HSE06 predicts that In2Al2NP3(11-20) (space group P3m1) (7.7 Å film) has a computed direct gap Eg,dir of 1.933 eV.

GAM predicts that Sb on the P site (Sb_P) (site 2 of 2) in Ta5As2P3 (space group P-6m2) (1 in 9) has an electronic density of states near the Fermi level (within about 0.4 eV) of 0.179 states/eV per atom.

PBEsol+SOC gives intermetallic Hf2MnIr(1 1 0) (space group P4/mmm) (4.5 Å film) (remark: doubtful: it includes the strain energy of another functional's geometry) a surface formation energy of 2.2 J m-2.

GGA-PBEsol gives intermetallic NiAl3 (space group Pnma) an electronic density of states near the Fermi level (within about 0.4 eV) of 0.287 states/eV per atom.

HSE06 gives intermetallic LaScCu4 (space group P6/mmm) an electronic density of states near the Fermi level (within about 0.4 eV) of 0.526 states/eV per atom.

GGA-PBEsol predicts that a (10-10)-oriented surface of Mg3Y3CuGe2 (magnesium yttrium copper germanide) (space group P-62m) (6.2 Å film) (remark: doubtful) has an electronic density of states near the Fermi level (within about 0.2 eV) of 0.607 states/eV per atom.

GGA-PBEsol predicts that a (11-20)-oriented surface of Cr2InCl6 (chromium indium chloride) (space group P-31m) (9.3 Å film) has an EA of 5.2 eV.

GGA-PBEsol gives RuCo4Al2Si3 (ruthenium cobalt aluminum silicide) (space group Amm2) a formation enthalpy of -0.6 eV atom⁻¹.

r2SCAN+D3(BJ) gives a neutral O vacancy defect (v_O) in SrRuTeO6 (space group P312) (27-atom cell) a computed widest DOS gap near the Fermi level EF of 0.644 eV and a computed E_LUMO − E_HOMO of 0.644 eV.

GGA-PBEsol predicts that NaAg5As2S8 (space group Pm) has an electron band mass of 0.12 m_e.

MS-PBEl gives a neutral C interstitial (C_i) in intermetallic Y3Pd8Cu (space group Cm) (36-atom cell) an electronic density of states near the Fermi level (within about 0.4 eV) of 0.472 states/eV per atom.

HSE06+D3(BJ) gives Nb on the Hf site (Nb_Hf) (site 2 of 4) in Hf4SnS3Se7 (space group P3m1) (1 in 12) a computed E_LUMO − E_HOMO of 0.308 eV, a net spin magnetisation per cell of 1 Bohr magnetons and a maximum spin magnetic moment on a single atom of 0.717 Bohr magnetons.

vdW-DF-cx gives a neutral Se vacancy defect (v_Se) (site 3 of 4) in Ta2WSe4Te2 (space group P3m1) (36-atom cell, from the pure elements) (remark: doubtful: it includes the strain energy of another functional's geometry) a defect formation energy of 2.7 eV.

LDA predicts that a neutral O interstitial in FeCo14Ge (space group P4/mmm) (32-atom cell, from the pure elements) (remark: doubtful: it includes the strain energy of another functional's geometry) has a defect formation energy of -0.7 eV.

HSE06 predicts that intermetallic Mg7In2 (space group P-31m) (remark: doubtful) has an electronic density of states near the Fermi level (within about 0.2 eV) of 0.256 states/eV per atom.

HSE06 gives intermetallic MnRuNiGa(1 1 0) (space group F-43m) (4.1 Å film) (remark: doubtful: it includes the strain energy of another functional's geometry) a surface formation energy of 1.8 J m-2.

r2SCAN+D3(BJ) predicts that a 2D sheet of Li2ThBr6 (lithium thorium bromide) (space group P-31m) (2 layers) has a computed electronic band gap of 4.5 eV.

MACE-MPA-0 (machine-learned potential) gives Cu2MnGeS4 (space group Fmm2) an average volume per atom of 19 Å3/atom.

HSE06 predicts that neutral Cr on the Ir site (Cr_Ir) (site 1 of 2) in intermetallic TiCrIr6 (space group P-6m2) (24-atom cell) has a spin polarization around the Fermi energy of 20.87 % and a maximum spin magnetic moment on a single atom of 3.106 Bohr magnetons.

HSE06+D3 gives a sheet of PtSSe (space group Pm) (2 layers) a VBM depth below vacuum of 5.8 eV.

MVS predicts that a neutral S vacancy defect (v_S) (next to 2 Mo and 1 Ta) in ZrTa2MoS8 (zirconium tantalum molybdenum sulfide) (space group Pmm2) (24-atom cell) (remark: doubtful: the cells may be in different spin or electronic states, so their differences needn't come from the stated change) has an electronic density of states near the Fermi level (within about 0.4 eV) of 0.449 states/eV per atom, a net spin magnetisation per cell of 0.049 Bohr magnetons and a maximum spin magnetic moment on a single atom of 0.021 Bohr magnetons.

r²SCAN gives InAl3P2Sb2(11-20) (space group P3m1) (8.3 Å film) an EA of 3.8 eV.

HSE06 gives Ge on the In site (Ge_In) (site 4 of 4) in In6NP5 (space group Pmm2) (1 in 12) a computed widest DOS gap near the Fermi level EF of 0.241 eV and a computed E_LUMO − E_HOMO of 0.000 eV.

MACE-MPA-0 (machine-learned potential) gives the (010) surface of Ag2SiSeTe2 (space group Cmc21) (11.1 Å film) a surface formation energy of 0.2 J m-2.